{"formula": "orthorhombic Bi4Ti3Ba", "sg": "Fmmm, No. 69", "xc": "r²SCAN+rVV10", "ρλ figure of merit along the worst transport axis [×10⁻¹⁶ Ω m²]": 792}
{"formula": "monoclinic C2H3N3S", "sg": "P21/c, No. 14", "xc": "r²SCAN + spin-orbit coupling", "r²SCAN energy gap with spin-orbit interaction [eV]": 3.65}
{"formula": "orthorhombic BiPd5Sc6", "sg": "Immm, No. 71", "xc": "DFT (r2SCAN)", "Sc 3d PDOS per atom integrated over occupied states": 1.8, "occupied Sc 3d band center relative to the Fermi level [eV]": -2.33, "Pd 4d PDOS per atom integrated over occupied states": 9.3, "occupied Pd 4d band center relative to the Fermi level [eV]": -3.53, "Bi 6s PDOS per atom integrated over occupied states": 1.7, "occupied Bi 6s band center relative to the Fermi level [eV]": -11.95}
{"formula": "monoclinic AlZn2Cu8", "sg": "C2/m, No. 12", "xc": "DFT (r2SCAN)", "reflectivity at 450 nm [%]": 41, "reflectivity at 550 nm [%]": 77, "reflectivity at 633 nm [%]": 92, "reflectivity at 650 nm [%]": 93}